{"compound": "TiW", "space_group": "Cmmm", "method": "PBE", "near-Fermi-level density of states (DOS, window half-width ≈ 0.2 eV) [states/eV per atom]": 1.411, "average band velocity magnitude at EF [10⁵ m/s]": 3.984, "energy difference ΔE with respect to the P4/mmm phase [meV per atom]": -158.0}